Calculated properties

1. Hg₃SSeTe in P3m1: PET-MAD-S 1.6 (machine-learned potential) bulk modulus B0 44 GPa
2. Ga₇NSb₆ in R3m: r²SCAN cell volume per atom 26 Å³/atom
3. MgIn₂Te₄ in I4̄, in the unit cell of CdIn₂Te₄: HSE06 calculated energy band gap 1.9 eV
4. AlNbO4 in Pmn21: PBE calculated energy band gap 2.4 eV
5. Ti₄CrC₅ in R3̄m, ε_biax = -0.5% in the (0001) plane: PBE relative change in the (0001) interplanar spacing 0.295 %
6. SnGe2O6 in C222: LDA (remark: doubtful: it includes the strain energy of another functional's geometry) formation energy -1.6 eV/atom
7. InCuH₂O₂ in P4̄m2, P = 8 GPa: PBE+D3(BJ) cell volume per atom 10 Å³/atom
8. Ti7PdSi8 in Pm: LDA (remark: doubtful: it includes the strain energy of another functional's geometry) formation energy -0.7 eV/atom
9. CoPd₂Fe in Cm: PBE crystal density 9.984 g cm⁻³, average nearest-neighbour interatomic distance 2.513 angstrom, unit-cell edge length a 9.135 angstrom, unit-cell parameter b 2.764 angstrom, lattice parameter c 4.534 angstrom, lattice angle β of the conventional cell 107.8 deg
10. LuScTa₂O₈ in P2, ε_biax = -0.8% in the (001) plane: PBE maximum first-shell O–neighbour separation r_max 2.259 angstrom, relative change in the (001) interplanar spacing 0.654 %
11. Cd₂BeSeTe₂ in P3m1: PET-OMat-S+D3(BJ) (machine-learned potential) Voigt–Reuss–Hill shear modulus 15.60 GPa, Young's modulus E in the Hill approximation 42.21 GPa, elastic stiffness c11 69.26 GPa, elastic stiffness c12 32.03 GPa, elastic stiffness c13 33.29 GPa, elastic stiffness c33 100.1 GPa
12. MgY₂O₄ in I4/mmm: r²SCAN cell volume per atom 12 Å³/atom
13. Sc₂InPAs₂ in P6̄m2: PBEsol formation energy -0.5 eV/atom
14. MoSiC₂ in R3m: PBEsol density of states within about 0.2 eV of the Fermi energy 0.394 states/eV per atom, average electron speed at the Fermi level 3.127 10⁵ m/s
15. CdSe, ultrathin sheet: PBE lowest optical-branch frequency at the BZ center (negative for an imaginary mode) 50.78 cm^-1
16. Ir₄SiPd in P6̄m2: PBEsol (remark: doubtful: it includes the strain energy of another functional's geometry) formation energy 0.1 eV/atom
17. GaP in R3̄m, ε_biax = -0.75% in the (0001) plane: GW (G0W0@PBE) calculated energy band gap 1.2 eV [experimental value: unstrained GaP (phase not stated): band gap 2.25 eV (300 K, thermal band gap)]
18. CdZnS2 in R3m, +2.25% shear strain between [11-20] and [1-100]: PET-OMat-S (machine-learned potential) strain-induced change in total energy 0.980 meV atom⁻¹, σ_shear 0.599 GPa
19. HgCuAs in P4/nmm, P = 3 GPa: PBE volumetric change -3.855 %
20. ZrTi₃Si₂Ge₂ in Pm, ε_biax = -1% in the (001) plane: r²SCAN maximum first-shell Ge–neighbour separation r_max 2.859 angstrom, relative change in the (001) interplanar spacing 0.929 %
21. SrCa in Pmma: r²SCAN bulk modulus B0 14 GPa
22. Ba₂AlTaO₆ in Fm3̄m: PBEsol ν_VRH 0.251, isotropic aggregate VP 6.421 km/s, aggregate shear-wave velocity VS 3.703 km/s, Debye temperature from elastic wave velocities 527.1 K
23. TaNbO₅ in Pm, ε_biax = +2.4% in the (001) plane: PET-OMAD-S (machine-learned potential) strain-induced change in total energy 21.23 meV atom⁻¹, average in-plane stress (tensile positive) 10.01 GPa
24. TiVGe₄ in F222, +0.8% axial strain in the [100] direction: PBE unit-cell edge length a 5.024 angstrom, unit-cell parameter b 8.551 angstrom, lattice parameter c 8.702 angstrom, crystal density 6.918 g cm⁻³, average nearest-neighbour interatomic distance 2.607 angstrom, minimum first-shell coordination distance d_min of Ti 2.604 angstrom